Simulation summary

compound & system & method & remark & Si 2p BE shift vs. the same atom without the defect [eV] \\
\hline
SiO₂-covered Si(111) & Si atom (bonded to 1 F at 1.61 Å, 2 O at 1.63 Å and 1 Si at 2.32 Å; bonded to the added F; 1.3 Å into the amorphous SiO2 from the interface) at a Si dangling bond (backed by two O and one Si) with added F (charge 0; 1.6 Å into the amorphous SiO2 from the interface) in a stack & r²SCAN ΔSCF on HSE06 geometries & atoms' shifts narrowly missed their lab check; one small model of the interface; the frozen core made Si's shifts 12% too large in test molecules & 0.99 \\